* LaHf2Ir2 (I4/mmm, No. 139): r²SCAN magnetization M 0.00 μ_B/atom
* ordered CdSe0.5S0.5 (I-42d, No. 122): HSE calculated Eg^dir 1.79 eV, calculated band-gap energy (incl. SOC) 1.72 eV
* Sc6GeS5 (C2/m): r²SCAN bulk modulus B 99 GPa
* Nb3Si2 (P4/mbm, No. 127): r²SCAN ΔEf -0.70 eV per atom